With PBEsol, we obtain for Cs2LiTlCl6 (Fm-3m) (+1% biaxial strain parallel to (001)) an energy relative to the unstrained cell of 0.622 meV/atom and a mean in-plane stress, positive in tension of 0.349 GPa.
With HISS, we obtain for HfGaZn (Imma) a computed band gap of 0.00 eV.